Compound	Symmetry	experimental value	Theory	Result
Na4SnSe4	P-421c	Na4SnSe4 (tetragonal): density 3.607 g/cm³ (single crystal, calculated from X-ray cell)	r²SCAN+rVV10	density 3.68 g/cm³; energy above competing phases -32 meV/atom; cohesive energy 3.17 eV/atom
LaPt8As2	C2/m	-	anisotropic Eliashberg theory in r²SCAN	superconducting temperature by anisotropic Eliashberg theory in r2SCAN 0.1 K
K2Zn3GeP4	Cm	-	r²SCAN+rVV10	net magnetic moment 0.0 μB per atom
pyrochlore La2Hf2O7	Fd-3m	-	HSE06, on the structure from r²SCAN, of the electrons alone, at long wavelengths	birefringence in HSE06 0.000; refractive index in HSE06 2.013